LAK on r²SCAN geometries run on amorphous InZnO_x (In/Zn = 5/1), In atom (bonded to 5 O; 3.52 Å from the defect) at an O vacancy holding two H (charge +2; as one H on metal and a hydroxyl; the missing O was bonded to 3 In; nearest metals In at 2.0 Å, In at 2.3 Å, In at 2.7 Å, Zn at 2.8 Å and In at 3.5 Å) (remark: such values missed their lab check, which had only other elements; a learned potential made the glass) finished: quadrupole coupling C_Q of ¹¹⁵In = 218 MHz
LAK on r²SCAN geometries run on amorphous In-Ga oxide (In:Ga = 2:1), In atom (bonded to 5 O; 2.62 Å from the defect) at interstitial H (charge +1; as a hydroxyl; nearest metals In at 2.6 Å, Ga at 2.6 Å, In at 2.7 Å, In at 2.8 Å and In at 3.5 Å) (remark: such values missed their lab check, which had only other elements; a learned potential made the glass) finished: quadrupole coupling C_Q of ¹¹⁵In = 301 MHz
r2SCAN run on amorphous indium gallium zinc oxide with an atomic ratio of In:Ga:Zn = 3:2:1, In atom (bonded to 6 O; 3.49 Å from the defect) at an O vacancy holding one H (charge +1; as H on metal; the missing O was bonded to 1 In, 2 Ga and 1 Zn; nearest metals Ga at 1.9 Å, In at 2.4 Å, Zn at 2.5 Å, Ga at 2.6 Å and Ga at 3.5 Å) (remark: such values missed their lab check, which had only other elements; a learned potential made the glass; the sign means little, as η is near 1) finished: quadrupole coupling C_Q of ¹¹⁵In = -177 MHz, field-gradient asymmetry η = 0.92
HSE06 on r²SCAN geometries run on amorphous In-Zn oxide (In:Zn = 2:1), In atom (with a share of the trapped electrons; neighbours O at 2.07, 2.14 and 2.22 Å; nearest metal Zn at 2.58 Å; 1.84 Å from the defect) at an O vacancy (charge 0; the missing O was bonded to 3 In and 1 Zn; nearest metals Zn at 1.8 Å, In at 1.8 Å, In at 2.5 Å, In at 2.7 Å and Zn at 3.8 Å) (remark: such values missed their lab check, which had only other elements; a learned potential made the glass; the sign means little, as η is near 1) finished: quadrupole coupling C_Q of ¹¹⁵In = 321 MHz, field-gradient asymmetry η = 0.97
r2SCAN run on amorphous InGaO_x (In/Ga = 3/1), In atom (bonded to 6 O at 2.09 to 2.24 Å), no defects, quench #8 (remark: such values missed their lab check, which had only other elements; a learned potential made the glass) finished: quadrupole coupling C_Q of ¹¹⁵In = -161 MHz, field-gradient asymmetry η = 0.51
r2SCAN run on In2O3 (amorphous), In atom (bonded to 6 O at 2.07 to 2.26 Å), no defects, quench #6 (remark: such values missed their lab check, which had only other elements; a learned potential made the glass) finished: quadrupole coupling C_Q of ¹¹⁵In = -211 MHz, field-gradient asymmetry η = 0.78
r2SCAN run on amorphous indium gallium zinc oxide with an atomic ratio of In:Ga:Zn = 10:1:1, In atom (bonded to 5 O at 2.05 to 2.19 Å), no defects, quench #5 (remark: such values missed their lab check, which had only other elements; a learned potential made the glass; the sign means little, as η is near 1) finished: quadrupole coupling C_Q of ¹¹⁵In = 198 MHz, field-gradient asymmetry η = 1